DFT results

| compound | symmetry | system | functional | result |
|---|---|---|---|---|
| In2AsSb | No. 115 | - | DFT (PBE) | cell parameter a 4.539 angstrom; c 6.410 angstrom |
| In2CTe | No. 160 | - | DFT (PBEsol) | cell parameter a 3.938 angstrom; c 21.61 angstrom; mass per unit volume 6.337 g cm⁻³; average nearest-neighbour interatomic distance 2.357 angstrom; minimum interatomic distance 2.169 angstrom |
| Ge4TeSe3 | R3m | - | DFT (PBEsol) | cell parameter a 7.967 angstrom; c 10.04 angstrom |
| Si2GeSn | No. 160 | As_Sn center, site fraction 1/7 | DFT (PBEsol) | cell parameter a 4.043 angstrom; c 19.96 angstrom; average of the 4 shortest interatomic distances from the doping site 2.457 angstrom; change in average atomic volume -1.751 % |
| B2AsSb | P3m1 | - | DFT (PBE) | cell parameter a 3.560 angstrom; c 5.893 angstrom; mass per unit volume 5.604 g cm⁻³; average nearest-neighbour interatomic distance 2.139 angstrom; average bond length from As to its 4 closest atoms 2.144 angstrom |
| Ga3PO7 | No. 160 | F_O center (1-fold site), site fraction 1/21 | DFT (PBEsol) | cell parameter a 7.990 angstrom; c 6.856 angstrom; mean separation between the doped site and its nearest neighbour (NN) 1.645 angstrom; change in average atomic volume 3.243 % |
| ScInN2 | - | (100)-oriented slab, slab thickness ca. 10 Å, Miller indices {110} referred to the underlying cubic lattice | DFT (PBEsol) | cell parameter a 3.231 angstrom; lattice parameter b 9.109 angstrom; average nearest-neighbour interatomic distance 2.178 angstrom; vertical distance between the top and bottom atoms 8.081 angstrom |
| Sn2Ge3Si7 | No. 156 | P_Si center (site 5 of 7), site fraction 1/21 | DFT (PBEsol) | cell parameter a 4.002 angstrom; c 19.65 angstrom; average of the 4 shortest interatomic distances from the doping site 2.456 angstrom; change in average atomic volume -0.337 % |